Computed values

formula	space group	case	functional	result
AgH2N	P-421m	-	SevenNet-l3i5+D3(BJ) (machine-learned potential)	heat of formation 0.15 eV/atom
K-Na-Bi compound K₂NaBi	F4̄3m	same cell size and shape as K₂NaSb	HSEsol	calculated E_g 0.66 eV
GeSiC	P3m1	P = 1.5 GPa	GFN1-xTB (tight binding)	V/N 15.2 Å³ per atom
lithium zinc gallium sulfide (LiZn₂GaS₄)	I4̄2m	-	HSE06+BSE	index of refraction at 589 nm (excitons included) 2.468